triclinic In2NAs [P1, triclinic], As_i^{0} defect, 24-atom supercell, elemental reference states by HSE06 hybrid DFT (remark: doubtful: it includes the strain energy of another functional's geometry) => formation enthalpy 2.6 eV
rhombohedral KYIn2Cl6 [R3, rhombohedral], V_In^{0} defect (site 2 of 2), 30-atom supercell, elemental reference states by SevenNet-0 (machine-learned potential) => formation enthalpy 0.4 eV
monoclinic ZrPd6Au2 [C2/m, monoclinic], V_Pd^{0} defect (next to 3 Au and 9 Pd), 36-atom supercell, elemental reference states by HSE06 hybrid DFT (remark: doubtful: it includes the strain energy of another functional's geometry) => formation enthalpy 1.5 eV
trigonal SnPt3SSe7 [P3m1, trigonal], V_Pt^{0} defect (site 1 of 3), 36-atom supercell, elemental reference states by rVV10 => formation enthalpy 3.0 eV
orthorhombic CdZn2Te3 [C2221, orthorhombic], V_Te^{0} defect (next to 2 Cd and 2 Zn), 24-atom supercell, elemental reference states by MACE-MPA-0 (machine-learned potential) => formation enthalpy 2.5 eV
rhombohedral V6WO12 [R-3, rhombohedral], W_V^{0} defect, 38-atom supercell, elemental reference states by r2SCAN meta-GGA => formation enthalpy 2.8 eV
orthorhombic ordered GaTe0.25Se0.75 [Pmn21, orthorhombic], V_Ga^{0} defect (site 3 of 4), 32-atom supercell, elemental reference states by SevenNet-0+D3(BJ) (machine-learned potential) => formation enthalpy 1.9 eV
tetragonal V8Ni [I4/mmm, tetragonal], Vac_V^{0} defect (14-fold site), 27-atom supercell, V-rich conditions by DFT (PBEsol) => formation enthalpy 2.8 eV
hexagonal Ti4C2AsSe [P-6m2, hexagonal], Se_i^{0} defect, 32-atom supercell, elemental reference states by HSE06 hybrid DFT (remark: doubtful: it includes the strain energy of another functional's geometry) => formation enthalpy 4.9 eV
cubic ScCoNiGa [F-43m, cubic], Co_Sc^{0} defect, 32-atom supercell, elemental reference states by r2SCAN+rVV10 => formation enthalpy 1.4 eV
tetragonal Ba2AgGa4Ge3 [P-4m2, tetragonal], Ga_Ge^{0} defect (5-fold site), 30-atom supercell, elemental reference states by r2SCAN+D3(BJ)-ATM => formation enthalpy -0.2 eV
hexagonal ZrFe6P4 [P-6m2, hexagonal], V_P^{0} defect (9-fold site), 33-atom supercell, elemental reference states by r2SCAN meta-GGA (remark: doubtful) => formation enthalpy 2.4 eV
hexagonal Ti4SiC2As [P-6m2, hexagonal], Si_i^{0} defect, 32-atom supercell, elemental reference states by mBEEF (remark: doubtful: it includes the strain energy of another functional's geometry) => formation enthalpy 1.0 eV
tetragonal PtPd9Au2 [P4/mmm, tetragonal], V_Au^{0} defect, 24-atom supercell, elemental reference states by r2SCAN+SOC (remark: doubtful: it includes the strain energy of another functional's geometry) => formation enthalpy 1.7 eV
tetragonal NbPd6Cu [P4/mmm, tetragonal], Cu_Pd^{0} defect (next to 4 Cu and 8 Pd), 32-atom supercell, elemental reference states by optB88-vdW (remark: doubtful: it includes the strain energy of another functional's geometry) => formation enthalpy -0.1 eV
rhombohedral LaAgSeTe [R-3m, rhombohedral], V_Ag^{0} defect, 32-atom supercell, elemental reference states by DFT-LDA (remark: doubtful: it includes the strain energy of another functional's geometry) => formation enthalpy 0.5 eV
hexagonal MgTi5 [P-6m2, hexagonal], V_Ti^{0} defect (site 2 of 3), 24-atom supercell, Ti-rich conditions by HSE06 hybrid DFT (remark: doubtful: it includes the strain energy of another functional's geometry) => formation enthalpy 2.8 eV
tetragonal Ti2Fe2Rh2GaAl [P-4m2, tetragonal], V_Ti^{0} defect (site 2 of 2), 32-atom supercell, elemental reference states by r2SCAN meta-GGA (remark: doubtful) => formation enthalpy 3.3 eV
cubic Fr2RbBiF6 [Fm-3m, cubic], Fr_Rb^{0} defect, 40-atom supercell, elemental reference states by HSE06 hybrid DFT (remark: doubtful: it includes the strain energy of another functional's geometry) => formation enthalpy 1.0 eV
monoclinic Sn2Si5C [Pm, monoclinic], Sn_Si^{0} defect (site 4 of 5), 32-atom supercell, elemental reference states by DFT (PBEsol) => formation enthalpy -0.6 eV
trigonal In7GaTe3Se5 [P3m1, trigonal], V_Se^{0} defect (site 1 of 5), 48-atom supercell, elemental reference states by r2SCAN+D4 (remark: doubtful: it includes the strain energy of another functional's geometry) => formation enthalpy 2.8 eV
triclinic LaNiCu11 [P-1, triclinic], V_Cu^{0} defect (next to 8 Cu and 2 Ni), 26-atom supercell, elemental reference states by DFT-LDA (remark: doubtful: it includes the strain energy of another functional's geometry) => formation enthalpy 1.5 eV
rhombohedral LaAg2Zn [R-3m, rhombohedral], V_Zn^{0} defect, 32-atom supercell, elemental reference states by PET-OMAD-S (machine-learned potential) => formation enthalpy 1.1 eV
orthorhombic AgAsS [Pnma, orthorhombic], V_S^{0} defect, 48-atom supercell, elemental reference states by DFT (PBEsol) => formation enthalpy 0.9 eV
triclinic ScSbSeTe2 [P1, triclinic], V_Sc^{0} defect (site 3 of 3), 30-atom supercell, elemental reference states by PET-OMAD-S+D3(BJ) (machine-learned potential) (remark: doubtful: the cell, or its vacuum, may be too small for this result) => formation enthalpy 4.5 eV
ScIn4AlN6 [C2], neutral In vacancy (site 3 of 4), 36-atom cell, from the pure elements by r2SCAN meta-GGA => formation enthalpy 5.9 eV
CrN2 [P-6m2], neutral N interstitial, 36-atom cell, N-rich by DFT-LDA (remark: doubtful: it includes the strain energy of another functional's geometry) => formation enthalpy 6.3 eV
ZnN2H4Te [P21], neutral H vacancy (site 3 of 4), 32-atom cell, from the pure elements by DFT (PBEsol) => formation enthalpy 1.9 eV
Pd4Ga3Ge [R3], neutral B interstitial, 32-atom cell, from the pure elements by DFT (PBEsol) => formation enthalpy 2.8 eV
cubic Rb2LiCdF6 [Fm-3m, cubic], F_i^{0} defect, 40-atom supercell, elemental reference states by SevenNet-l3i5 (machine-learned potential) (remark: doubtful) => formation enthalpy 0.2 eV
orthorhombic In2Ga4AlSb7 [Imm2, orthorhombic], Ga_In^{0} defect, 28-atom supercell, elemental reference states by DFT (PBEsol) => formation enthalpy -0.1 eV
La2Pt3NiSi4 [P-4m2], neutral Pt-on-La antisite, 30-atom cell, from the pure elements by r2SCAN+SOC (remark: doubtful: it includes the strain energy of another functional's geometry) => formation enthalpy 4.0 eV